formula	space group	method	result
AgBiAuSe3	P21/m, no. 11	r2SCAN+rVV10	absorption of a small sphere in water (400 to 700 nm) 8.4 μm²/μm³; absorption of a small sphere in water (700 to 1350 nm) 7.3 μm²/μm³
CsRuF5	C2/c, no. 15	r²SCAN	electron density of states mass 25 m_e; effective density of conduction states at 300 K 3.2e+21 per cm³; distance to the next conduction band of its spin 0.00 eV; hole mass 10 m_e; hole density of states mass 17 m_e; effective density of valence states at 300 K 1.8e+21 per cm³
TiPd4Zn2In	P4/mmm	r²SCAN	volume 15.2 Å³/atom
Ce2CdZnAs2O2	P-4m2	r2SCAN shifted to the HSE06 gap	theoretical onset above band gap 0.33 eV; onset of direct absorption at 10 per μm 2.08 eV; direct absorption at 589 nm 11 per μm; efficiency of an ideal solar cell 0.5 μm thick by direct absorption 21.9 %
Nb2Ru5SnB2	P4/mbm, no. 127	r²SCAN	theoretical band gap with spin-orbit coupling 0.00 eV
Be2GeSiN4	I-4, no. 82	r²SCAN	electrons per atom (filled shells, Ge 4s) 0.9; band centre from the valence band top (filled shells, Ge 4s) -9.05 eV; electrons per atom (filled shells, Ge 4p) 1.2; band centre from the valence band top (filled shells, Ge 4p) -3.92 eV; electrons per atom (filled shells, Si 3p) 1.1; band centre from the valence band top (filled shells, Si 3p) -4.14 eV
Cs2RbMn2Cl7	I4/mmm, no. 139	r2SCAN+U+rVV10	volume 28.8 Å³/atom
LiYbW2O8	P2/c, no. 13	r²SCAN	field gradient Vzz (Li) 0.096 ×10²¹ V/m²; field gradient's asymmetry (Li) 0.79; quadrupole coupling size (Li) 0.093 MHz; highest NQR line (Li) 0.051 MHz; field gradient Vzz (W) 24.3 ×10²¹ V/m²; field gradient's asymmetry (W) 0.89